DFT results

With a test of r2SCAN+rVV10's magnetic order (no splitting calculated), we obtain for Er6CoBr10 [P-1, #2] (remark: not an altermagnet) a mean altermagnetic splitting in HSE06 of 0.000 eV.
Calculations on V3O4 [C2/c] with a test of r2SCAN+U's magnetic order (no splitting calculated) (remark: not an altermagnet) yield a mean altermagnetic splitting in HSE06 of 0.000 eV.
Calculations on KTiO2 [P41212] with a test of r2SCAN+rVV10's magnetic order (no splitting calculated) (remark: not an altermagnet) yield a mean altermagnetic splitting in HSE06 of 0.000 eV.
Calculations on RuSiO4 [I41md, #109] with HSE06 hybrid DFT yield a mean altermagnetic splitting in HSE06 of 0.126 eV.